Calculated properties

ScYCl3 (space group C2/m, monoclinic) (gap: own, wavelength: 1550, thickness: 500) was studied in r2SCAN+rVV10 with independent particles and r2SCAN+rVV10's gap, at long wavelengths, where its long-wave refractive index by independent particles equals 2.89 and its long-wave birefringence by independent particles equals 0.232.

Within PBEsol, IrLiSb (space group F-43m, cubic) is found to have a shear modulus of 21 GPa and a Young's modulus of 60 GPa.

CaInBr3 (space group Cmcm) was studied in HSE06, where its calculated least direct gap equals 4.13 eV.

CaZrO3 (space group R3c) (window: 120 400) was studied in PBEsol, where its strongest Raman line between 120 and 400 cm⁻¹ equals 211 cm⁻¹, its scattering efficiency of the strongest Raman line between 120 and 400 cm⁻¹ equals 103.2 10⁻⁹ per cm and steradian, its scattering efficiency of all the Raman lines between 120 and 400 cm⁻¹, longitudinal ones aside equals 334.6 10⁻⁹ per cm and steradian, its share of the strongest Raman line between 120 and 400 cm⁻¹ in the spectrum's area equals 18 % and its highest vibration at Γ, without the longitudinal shift equals 759 cm⁻¹.

SiP2OF2 (space group P1, triclinic) (gap: HSE06, wavelength: 589, thickness: 500) was studied in r2SCAN+rVV10 with independent particles and HSE06's gap, where its spread of the onset of absorption between polarisations equals 2.04 eV, its absorption coefficient at 589 nm equals 5.09 per μm, its limiting solar efficiency of a film 500 nm thick equals 31.2 % and its electronic permittivity by independent particles equals 4.82.

TiHf2GeO8 (space group I-4, tetragonal) was studied in r2SCAN+rVV10, where its calculated band gap equals 3.71 eV.

Within r2SCAN, NiTi3H (space group P42/mmc, tetragonal) is found to have a formation energy of -0.23 eV/atom.

Ti3AuO (space group Pm-3m) was studied in r2SCAN+rVV10, where its largest atomic moment equals 0.40 μB, its magnetisation equals 0.32 T, its size of the spin polarisation at Fermi level equals 56 % and its lead of parallel spins over the best other order equals 15 meV per magnetic atom.

PaThB4C2 (space group Pmm2, orthorhombic) was studied in PBEsol, where its net magnetic moment equals 0.00 μB/atom.

Within r2SCAN, of the electrons alone, at long wavelengths, PbCs2B2O5 (space group C2, monoclinic) is found to have a refractive index of 1.709 and a birefringence of 0.087.

NaBrO2 (space group C2/c, monoclinic) was studied in r2SCAN (remark: without LO-TO splitting), where its highest zone-center phonon frequency equals 709 cm-1.

CuPdH2 (space group R-3m, rhombohedral) was studied in r2SCAN, where its net magnetic moment equals 0.00 μB/atom.

Within r2SCAN, Hf6RuPb2 (space group P-62m) is found to have a net magnetic moment of 0.00 μB/atom.

Pd3Ni3Ge2As (space group P-62m, hexagonal) was studied in r2SCAN, where its resistivity at 300 K of a square wire 8 nm wide in r2SCAN equals 33.9 μΩ cm.

Within r2SCAN with spin-orbit coupling, PtCuTe3 (space group R3m, rhombohedral) is found to have a mean spin splitting at the Fermi level in r2SCAN of 84 meV.

Within r2SCAN, Ca2NO6H3 (space group P-62m, hexagonal) is found to have a formation energy of -1.69 eV/atom.